First-principles data

| formula | space group | case | method | result |
|---|---|---|---|---|
| LaMgGe2 (lanthanum magnesium germanide) | #141 | - | r²SCAN | net magnetic moment μ 0.00 μB per atom |
| Al2Ag2Te3Se (11-1) | #5 | - | HSE06, as a correction to r²SCAN+rVV10 | IP (HSE06, most stable facet) 5.76 eV; HSE06 electron affinity 3.57 eV |
| Ba4Sn11OsO16 (barium tin osmium oxide) | #1 | (010) slab | r²SCAN | specific surface energy 0.34 J/m² |
| K2TlGdI6 (potassium thallium gadolinium iodide) | #5 | - | PBEsol, at the ground state's structure | estimated energy separation from the Ce³⁺ 5d state to the conduction band minimum 1.11 eV |